Simulation summary

InAlSb2 (P-4m2), -2.25% biaxial strain in the (001) plane, other dimensions held by DFT-HSE06 → theoretical band gap 1.38 eV